clean copper (111) surface, reaction Ru(tmm)(CO)3 → Ru(tmm)(CO)2* + CO* (Ru(tmm)(CO)3 = tricarbonyl(trimethylenemethane)ruthenium) at a full inhibitor layer of trichloro(propyl)silane (bound by Si(nPr)Cl3 → SiC3H7Cl2* + Cl*; 2.0 per nm²), 1.48 nm² surface unit cell, gas-phase pressure of 10 Pa / transition-state theory on rev-vdW-DF2//r2SCAN+rVV10 (remark: not checked against measurements; a spectator ligand has slipped on or left its metal; the inhibitors move aside, over an unknown barrier; with estimated vibrations) / log10 of the rate constant of the reaction from the adsorbed state in s⁻¹ (250 °C): -7.5 / log10 of the reverse rate constant in s⁻¹ (250 °C): 11.9 / log10 of the forward rate per site in s⁻¹, ignoring the reverse reaction (250 °C): -17.4
clean TiN (100) facet, tris(methylcyclopentadienyl)yttrium adsorbed on a full inhibitor layer of aniline (bound by aniline → C6H6N* + ½ H2; 4.5 per nm²), less one molecule per cell,, 1.78 nm² surface unit cell, gas-phase pressure of 10 Pa / transition-state theory on optB88-vdW//r2SCAN+rVV10 (remark: not checked against measurements; with estimated vibrations) / log10 of the equilibrium fractional coverage by the intact molecule, ignoring reactions (250 °C): -5.3
a-HfO2 slab with 6.7 surface OH per nm², reaction O-H* + Hf(MeCp)2Me2 → O-Hf(MeCp)2Me* + CH4 (Hf(MeCp)2Me2 = dimethylbis(methylcyclopentadienyl)hafnium) at a full inhibitor layer of acetylacetone (enol) (bound by Hacac + OH* → C5H7O2* + H2O; 3.3 per nm²), less one molecule per cell,, 1.19 nm² surface unit cell, gas-phase pressure of 10 Pa / transition-state theory on HSE06-D3(BJ)//r2SCAN+rVV10 (remark: not checked against measurements; a surface atom is drawn up, over an unknown barrier; one patch of a glass that a learned potential made; with estimated vibrations) / Arrhenius activation energy of desorption of the gaseous product (250 °C): 0.00 eV / log10 of the rate constant of desorption of the gaseous product in s⁻¹ (250 °C): 12.9
clean tungsten (110) surface, reaction [C6H12BO2]* + Hf(NMe2)4 → NMe2* + [C6H12BO2]Hf(NMe2)3* (Hf(NMe2)4 = tetrakis(dimethylamido)hafnium) at a full inhibitor layer of pinacolborane (bound by HBpin → BC6H12O2* + ½ H2; 2.7 per nm²), 1.48 nm² surface unit cell, gas-phase pressure of 10 Pa / transition-state theory on rev-vdW-DF2//r2SCAN+rVV10 (remark: not checked against measurements; from a constrained structure, not a true saddle; the final products' energy is unknown; with estimated vibrations) / log10 of the net rate per site in s⁻¹, ignoring competing reactions (150 °C): -56.8 / log10 of the net rate per site in s⁻¹, ignoring competing reactions (250 °C): -47.2 / log10 of the net rate per site in s⁻¹, ignoring competing reactions (350 °C): -40.7
a-SiO2 slab with 4.1 surface OH per nm², reaction O-H* + Mo(MeCp)(CO)2(NO) → O-Mo(CO)2(NO)* + MeCpH (Mo(MeCp)(CO)2(NO) = dicarbonyl(methylcyclopentadienyl)(nitrosyl)molybdenum) at a full inhibitor layer of bis(dimethylamino)dimethylsilane (bound by SiMe2(NMe2)2 + H* → SiC4H12N* + C2H7N; 2.1 per nm²), less one molecule per cell,, 1.45 nm² periodic slab model / ωB97M-V//r2SCAN+rVV10 (remark: not checked against measurements; a higher saddle may lie on the way; an unconfirmed saddle; one patch of a glass that a learned potential made; the reference layer relaxed to a lower form; the slab has a lower form) / transition-state energy (relative to the separated reactants): 1.03 eV / activation barrier (from the adsorbed state): 1.91 eV / shift of the transition-state energy by the inhibitor (inhibited less uninhibited surface, each at its best site): 0.29 eV
amorphous MoO3 with 4.1 OH/nm² (model of the native oxide on Mo), reaction [C5H4N]H* + MoCl5 → [C5H4N]MoCl4* + HCl at a full inhibitor layer of pyridine (bound by pyridine → C5H4N* + H*; 2.0 per nm²), less one molecule per cell,, 1.46 nm² periodic slab model / HSE06-D3(BJ)//r2SCAN+rVV10 (remark: not checked against measurements; one patch of a glass that a learned potential made) / reaction energy (from the separated reactants to the adsorbed products): -0.50 eV / reaction energy (from the separated reactants to the separated products): 0.10 eV
β-Si3N4(0001) with 6.0 OH and 6.0 NH per nm², carrying the product of O-H* + Ru(dmpd)2 → O-Ru(dmpd)* + Hdmpd, H2 adsorbed, 1.50 nm² surface unit cell, gas-phase pressure of 10 Pa / transition-state theory on optB88-vdW//r2SCAN+rVV10 (remark: not checked against measurements; the precursor's own reaction is doubtful; the slab has a lower form) / log10 of the equilibrium fractional coverage by the intact molecule, ignoring reactions (250 °C): -9.7
Si(100)-(2×1), with one OH and one H on each dimer, and every OH on the same side of the row, reaction O-H* + MoCl5 → O-MoCl4* + HCl, 1.18 nm² cell / optB88-vdW//r2SCAN+rVV10 (remark: r2SCAN+rVV10 missed its lab check on barriers; a lower, reacted state exists; includes a surface proton's move; other bonds change too) / activation barrier (from the adsorbed state): 0.69 eV